## surface reaction CHCHCCHCH(ads) + O(ads) → CHCHCCHC(ads) + OH(ads) on Ni(111)
optB88-vdW//rev-vdW-DF2 results
remark: not checked against measurements
ΔE_rxn (species adsorbed separately): 0.33 eV

## the gas-phase ligand exchange Al(CH3)2Cl + AlH3 → AlH(CH3)2 + AlH2Cl
PW6B95-D3(BJ)//ωB97X-D3(BJ) results
remark: not checked against measurements
molar reaction enthalpy ΔrH at T = 298 K: 9.0 kJ mol⁻¹

## C_3≡Si• defect near the interface of SiO₂ on the polar faces of 4H-SiC, 0.8 Å into the 4H-SiC from interface 1, the Si face, (0001), of 4H-SiC against SiO2, total charge 0, reaction: Si• + H2O → Si-OH + H
RPBE results
remark: one path at one site in one model; the released atom ends up bonded, not free; not checked against measurements
relative energy of the initial state (zero: separated neutral dangling bond and H₂O gas molecule): 0.18 eV
transition-state energy relative to the isolated neutral dangling bond and gas-phase H₂O: 1.58 eV
final-state energy on the reaction path, measured from the unreacted neutral dangling bond and isolated H₂O: -0.81 eV

## low-density a-InGaZnO₄ model with ρ = 4.75 g·cm⁻³, Zn atom (bonded to 4 O; 2.39 Å from the defect) at interstitial H (charge +1; as a hydroxyl; nearest metals Zn at 2.4 Å, Ga at 2.5 Å, Ga at 2.6 Å, In at 2.8 Å and In at 3.0 Å)
HSE06 on r2SCAN geometries results
remark: such values missed their lab check; a learned potential made the glass; includes a lasting rearrangement of the glass
electric quadrupole interaction constant C_Q(⁶⁷Zn): 28.6 MHz

## gas-phase reaction Ti(OMe)4 + H2 → TiH(OMe)3 + MeOH
transition-state theory on PBE0-D3(BJ) results
remark: not checked against measurements; the saddle lies below the separated products
log10 of the pseudo-first-order rate constant in s⁻¹ at 100 Pa of co-reactant and 200 °C: -10.8
log10 of the pseudo-first-order rate constant in s⁻¹ at 100 Pa of co-reactant and 300 °C: -8.2
log10 of the pseudo-first-order rate constant in s⁻¹ at 100 Pa of co-reactant and 400 °C: -6.4

## gas-phase reaction Al(OMe)3 + HF → AlF(OMe)2 + MeOH
CCSD(T)//PBE0-D3(BJ) results
remark: not checked against measurements
ΔH(298 K) of reaction: -46.8 kJ mol⁻¹

## amorphous carbon-doped silicon oxide (SiCOH) with a methyl/Si molar ratio of two thirds (represented by Si₂₇C₁₈O₄₅H₅₄), reaction Si-CH3 + H2 → Si-H + CH4 of one molecule with one Si-CH3 bond, scission of one 1.84 Å bond chosen for its low-lying transition state, with 3 O and 1 C around the attacked silicon and 3 H and 1 Si around the leaving carbon, whose other bonds lie 110°, 111° and 112° from it
r2SCAN+rVV10 results
remark: the glass is a bond-switching model; other bonds change too
ΔZPE‡ relative to the separated gas molecule and glass host: 0.13 eV

## amorphous oxide of Ga and Zn in the atomic ratio 2:1, O atom (bonded to 2 Ga and 1 Zn; 3.10 Å from the defect) at interstitial H (charge +1; as a hydroxyl; nearest metals Zn at 2.3 Å, Ga at 2.4 Å, Zn at 2.6 Å, Zn at 2.8 Å and Ga at 3.1 Å)
r²SCAN results
remark: such values missed their lab check; a learned potential made the glass
¹⁷O NMR quadrupolar coupling parameter C_Q: 4.91 MHz
electric-field-gradient (EFG) asymmetry η: 0.62

## methylated a-SiO₂ slab modeling SiOCH, bearing 2.8 Si-CH₃ groups and 1.4 OH groups per nm², reaction O-H* + SiH3(NSi2H6) → O-SiH3* + disilazane, supercell area 1.45 nm², p_gas = 10 Pa
transition-state theory on optB88-vdW//r2SCAN+rVV10 results
remark: r2SCAN+rVV10 missed its lab check on sticking probabilities; one patch of a glass that a learned potential made; the slab may have a lower form
log10 of net reaction events per site per second at 150 °C, disregarding competing reactions: -4.0
log10 of net reaction events per site per second at 250 °C, disregarding competing reactions: -3.5
log10 of net reaction events per site per second at 350 °C, disregarding competing reactions: -3.2
log10 of net reaction events per site per second at 450 °C, disregarding competing reactions: -2.9

## gaseous SnMe3(dmae)⁻, doublet, anion of: (2-dimethylaminoethoxo)trimethyltin
ωB97X-D3(BJ) results
remark: the ion is at best metastable
zero-point vibrational energy: 6.760 eV

## hydroxylated α-Al₂O₃(0001) with 15.3 bridging OH/nm², reaction O-H* + O-MoCl4* → (O)2MoCl3* + HCl (later ligand exchange; following O-H* + MoCl5 → O-MoCl4* + HCl; the grafted Mo is bonded to one O of the surface), slab model with a 1.37 nm² lateral cell
transition-state theory on r2SCAN+rVV10 results
remark: this method missed its lab check on barriers
log10 k (k in s⁻¹) at 100 °C: 0.7
log10 k (k in s⁻¹) at 200 °C: 3.1
log10 k (k in s⁻¹) at 300 °C: 4.6
log10 k (k in s⁻¹) at 400 °C: 5.7

## vacant Si site on the Si-terminated (021) facet of HfSi₂ in the C49 structure, surface reconstruction not considered
r²SCAN results
remark: not checked against measurements; another, rearranged cut of this plane is lower; this ideal face wouldn't be stable in equilibrium
Vineyard hopping prefactor ν, [100] direction: 37 THz
ν_imag at the saddle point (magnitude), along [100]: 2.7 THz